{"formula": "CsNi3Sn5", "sg": "P6/mmm", "case": "(0001) surface, no spin", "xc": "PBE", "specific surface energy [J m⁻²]": 0.2}
{"formula": "(111) cubic Pr4MgNi surface", "sg": "F-43m", "case": "non-spin-polarized", "xc": "r2SCAN", "specific surface energy [J m⁻²]": 0.9}
{"formula": "(111) cubic RhSn surface", "sg": "Pm-3m", "xc": "r²SCAN+rVV10", "specific surface energy [J m⁻²]": 0.9}
{"formula": "(001) tetragonal Ir3P2 surface", "sg": "P4/nmm", "xc": "r2SCAN", "specific surface energy [J m⁻²]": 0.1}
{"formula": "(0001) trigonal ScGaS3 surface", "sg": "P-3m1", "xc": "r²SCAN+rVV10", "specific surface energy [J m⁻²]": 0.1}
{"formula": "(13-41) rhombohedral BaNi12B6 surface", "sg": "R-3m", "case": "non-spin-polarized", "xc": "r2SCAN", "specific surface energy [J m⁻²]": 2.0}
{"formula": "BaIr2Si2", "sg": "I4/mmm", "case": "(001) surface", "xc": "PBE", "specific surface energy [J m⁻²]": 0.8}
{"formula": "LiAsO3", "sg": "C2/c", "case": "(100) surface", "xc": "r²SCAN+rVV10", "specific surface energy [J m⁻²]": 0.6}
{"formula": "(110) cubic SrPtP surface", "sg": "P213", "xc": "r2SCAN", "specific surface energy [J m⁻²]": 0.9}
{"formula": "(101) orthorhombic TiSiSe surface", "sg": "Pnma", "xc": "r²SCAN+rVV10", "specific surface energy [J m⁻²]": 1.0}
{"formula": "C15 Laves phase BaPd2", "sg": "Fd-3m", "case": "(111) surface", "xc": "r²SCAN+rVV10", "specific surface energy [J m⁻²]": 1.1}
{"formula": "(001) tetragonal CsZrRh5As2 surface", "sg": "P4/mmm", "xc": "PBE", "specific surface energy [J m⁻²]": 0.2}
{"formula": "(001) tetragonal Zr2Al5Sn surface", "sg": "P4/mmm", "xc": "r2SCAN", "specific surface energy [J m⁻²]": 1.3}
{"formula": "(10-1) monoclinic HgU2O7 surface", "sg": "C2/m", "xc": "r²SCAN+rVV10", "specific surface energy [J m⁻²]": 0.9}
{"formula": "Rh3PbB2", "sg": "R-3m", "case": "(0001) surface", "xc": "r²SCAN+rVV10", "specific surface energy [J m⁻²]": 0.5}
{"formula": "(001) tetragonal Hf2SnSb3 surface", "sg": "P-4m2", "xc": "r²SCAN+rVV10", "specific surface energy [J m⁻²]": 1.1}
{"formula": "(001) C11b Hf2Cu surface", "xc": "r²SCAN+rVV10", "specific surface energy [J m⁻²]": 2.1}
{"formula": "Cs2Zn3O4", "sg": "C2/c", "case": "(110) surface", "xc": "r²SCAN+rVV10", "specific surface energy [J m⁻²]": 0.4}
{"formula": "(0001) 1T-nickel ditelluride surface", "sg": "P-3m1", "case": "non-spin-polarized", "xc": "r²SCAN+rVV10", "specific surface energy [J m⁻²]": 0.3}
{"formula": "(103) tetragonal BaRh2P2 surface", "sg": "I4/mmm", "xc": "r2SCAN", "specific surface energy [J m⁻²]": 0.8}
{"formula": "(110) antiperovskite Sr3BiN surface", "case": "alternate slab termination", "xc": "r²SCAN+rVV10", "remark": "may be polar", "specific surface energy [J m⁻²]": 1.4}
{"formula": "(0001) hexagonal Laves phase CeOs2 surface", "xc": "PBE", "specific surface energy [J m⁻²]": 1.9}
{"formula": "tetragonal LuOCl (lutetium oxychloride)", "sg": "P4/nmm", "case": "(001) surface plane", "xc": "r²SCAN+rVV10", "specific surface energy [J m⁻²]": 0.3}
{"formula": "(010) orthorhombic La2YIr3Sn3 surface", "sg": "Amm2", "xc": "PBE", "specific surface energy [J m⁻²]": 1.1}
{"formula": "(111) cubic Ba2RhTaO6 surface", "sg": "Fm-3m", "xc": "r2SCAN", "specific surface energy [J m⁻²]": 1.6}
{"formula": "LiLa2Ru", "sg": "Fm-3m", "case": "(111) surface", "xc": "r²SCAN+rVV10", "specific surface energy [J m⁻²]": 0.9}
{"formula": "(0001) trigonal Cs2Pd3P2 surface", "sg": "P-3m1", "xc": "r²SCAN+rVV10", "specific surface energy [J m⁻²]": 0.1}
{"formula": "(001) orthorhombic Ba2PdAg surface", "sg": "Amm2", "xc": "r2SCAN", "specific surface energy [J m⁻²]": 0.3}
{"formula": "(001) orthorhombic PtIrBrCl7 surface", "sg": "C222", "xc": "r²SCAN+rVV10", "specific surface energy [J m⁻²]": 0.1}
{"formula": "(01-13) trigonal RbLa2H2S2 surface", "sg": "P-3m1", "xc": "r2SCAN", "specific surface energy [J m⁻²]": 0.6}
{"formula": "CaGa", "sg": "Cmcm", "case": "(010) surface", "xc": "r²SCAN+rVV10", "specific surface energy [J m⁻²]": 0.6}
{"formula": "(001) orthorhombic La2Au surface", "sg": "Pnma", "xc": "PBE", "specific surface energy [J m⁻²]": 0.8}